formula & symmetry & case & functional & remark & p-orbital spin population in the atom's PAW sphere [electrons] \\
\hline
α-quartz O$_2$Si & P3$_2$21, #154 & C$_{\mathrm{Si}}$–Ge$_{\mathrm{Si}}$, charge +1, spin 1/2, about C1 symmetry, nucleus: O with 2 Si at 1.60 to 1.62 Å, 2.57 Å from the atom with the most spin & HSE & - & 0.046 \\
monoclinic HfO$_2$ & - & Cr$_{\mathrm{Hf}}$, charge +2, spin 1, about C1 symmetry, nucleus: O with 3 Hf at 2.05 to 2.14 Å, 5.23 Å from the atom with the most spin & HSE & a lower, rearranged state exists & 0.079 \\
alpha-Al$_2$O$_3$ & R-3c, #167 & N$_{\mathrm{O}}$–Vac$_{\mathrm{Al}}$, charge -3, spin 1/2, about C1 symmetry, nucleus: N with 3 Al at 1.82 to 1.89 Å, part of the defect and with the most spin & HSE & - & 0.548 \\